First-principles data

Within RPBE, TiTaCAl [R3m] (on the lattice of TiTaCSi) is found to have a N(E) within ~0.2 eV of EF of 0.356 states/eV per atom and an avg. Fermi velocity vF of 3.748 10⁵ m/s.
Within TPSS, TaNbP2 [R-3m] is found to have a N(E) within ~0.2 eV of EF of 0.734 states/eV per atom.
PdNi2Sn [Fm-3m] was studied in RPBE, where its N(E) within ~0.2 eV of EF equals 0.650 states/eV per atom and its avg. Fermi velocity vF equals 5.249 10⁵ m/s.
Within LDA (VWN), Ta2N [I41/amd] is found to have a N(E) within ~0.2 eV of EF of 0.393 states/eV per atom.
VAlO3 [R32] was studied in DFT-PBE, where its N(E) within ~0.2 eV of EF equals 0.505 states/eV per atom, its spin polarisation of the electronic states near the Fermi level equals 100 % and its maximum spin magnetic moment on a single atom equals 1.639 Bohr magnetons.
O3-type NaVS2 was studied in revPBE (remark: not the ground state), where its N(E) within ~0.2 eV of EF equals 1.091 states/eV per atom, its avg. Fermi velocity vF equals 0.738 10⁵ m/s, its spin polarisation of the electronic states near the Fermi level equals 100 % and its maximum spin magnetic moment on a single atom equals 2.078 Bohr magnetons.
W6PdZn [P4/mmm] (-2.4% uniaxial strain along [110]) was studied in RPBE, where its N(E) within ~0.2 eV of EF equals 0.624 states/eV per atom.
HfMo3N4 [P-3m1] (-3% biaxial strain in the (0001) plane) was studied in DFT (r2SCAN), where its N(E) within ~0.2 eV of EF equals 0.334 states/eV per atom, its strain energy per atom equals 38.83 meV/atom and its average of the two in-plane principal stresses (tension taken as positive) equals -20.52 GPa.
Within DFT-PBEsol, TaVZr2Si4 [Pmmm] (at 2.5 GPa) is found to have a N(E) within ~0.2 eV of EF of 0.477 states/eV per atom.
A sheet of ReSSe was studied in DFT (LDA), where its N(E) within ~0.2 eV of EF equals 0.268 states/eV per atom.
Within DFT-PBEsol, Mo3Fe3Sn2 [Amm2] (-2.4% uniaxial strain along [001]) is found to have a N(E) within ~0.2 eV of EF of 0.627 states/eV per atom, a spin polarisation of the electronic states near the Fermi level of 3.35 %, a maximum spin magnetic moment on a single atom of 2.233 Bohr magnetons, a strain energy per atom of 5.086 meV/atom and a σ (uniaxial, tension positive) of -4.445 GPa.
Within vdW-DF-C09, PbTaCSn [R3m] is found to have a N(E) within ~0.2 eV of EF of 0.491 states/eV per atom and an avg. Fermi velocity vF of 6.433 10⁵ m/s.